{"compound": "La3NiCu3", "space_group": "P-1", "system": "Ag substituting for Cu (next to 2 Cu), 1 in 12", "method": "r²SCAN", "a [angstrom]": 4.006, "length of lattice vector b [angstrom]": 5.776, "c-axis length [angstrom]": 14.99, "average of the 2 shortest interatomic distances from the doping site [angstrom]": 2.808, "relative change in mean atomic volume [%]": 1.315}